{"formula": "FeBiSr2O6", "sg": "Fm-3m", "xc": "r2SCAN+U", "crystal density [g/cm³]": 6.68}
{"formula": "Ni4Ti2ZrSb4", "sg": "I-42m", "xc": "r2SCAN shifted to the HSE06 gap", "refractive index n (λ → ∞)": 4.28, "clamped-ion dielectric permittivity ε(∞)": 18.3, "refractive index at 589 nm": 4.89, "birefringence Δn at long wavelengths": 0.034, "Δn at 589 nm": 0.240, "threshold energy for direct absorption of 1 per micrometer [eV]": 1.42}